- trigonal Sn$_{3}$Si$_{5}$Ge$_{4}$ in No. 157: MACE-MPA-0 (machine-learned potential) longitudinal sound velocity v$_{l}$ (polycrystalline) 4.980 km s⁻¹, isotropic aggregate V$_{S}$ 2.689 km s⁻¹, elastic-constant Debye temperature T$_{D}$ 306.0 K
- Bi2Sb2S3Te3 in Cm: r2SCAN+D3(BJ) (remark: doubtful: it includes the strain energy of another functional's geometry) heat of formation -0.2 eV per atom
- rhombohedral yttria (Y$_{2}$O$_{3}$) in No. 167, (0001) facet, thickness t = 10.1 Å: MACE-MPA-0 (machine-learned potential) surface energy γ 1.4 J m-2 [experimental value: Y2O3 (cubic, Ia-3): mean surface energy 1.66 J/m² (surface enthalpy)]
- cubic LuPd$_{3}$ in No. 221: GGA-PBE (remark: doubtful) mean density of states in a window of roughly ±0.4 eV centred on E$_{F}$ 0.480 states/eV per atom